- TaAt4 [C2/m]: TASK calculated widest DOS gap near the Fermi level EF 0.667 eV, calculated energy gap between occupied and unoccupied states 0.667 eV